Computed values

Compound, Space group, Theory, Bare conduction-electron plasma energy E_p [eV], Minimum unscreened plasma energy over polarizations [eV], Lowest-energy plasmon [eV], Plasmonic quality factor −ε_1/ε_2 at 633 nm, Solar absorptance of an opaque sample [%], Luminous transmittance T_lum for a 10 nm thin film [%]
CaCu2In9, "I41/amd, no. 141", r²SCAN, 4.09, 3.75, 10.95, 1.1, 20, 14